DFT results

At the r2SCAN meta-GGA level, tetragonal CaO8SrW2 (I-4) (remark: doubtful) shows a hole conductivity effective mass (directional harmonic mean) of 2.336 m0. According to DFT (PBEsol), tetragonal Ba3Se5Si (I4/mcm) has a lowest zone-center optical phonon frequency (negative if imaginary) of 39.44 1/cm. According to HSE06 hybrid DFT, tetragonal CsO2RbZn (I4mm) has a calculated Eg of 3.34 eV. At the r2SCAN meta-GGA level, NaPtPS4 (I4/mcm) (at 1.5 GPa) (remark: without LO-TO splitting) shows a highest optical phonon frequency at Γ of 580 1/cm.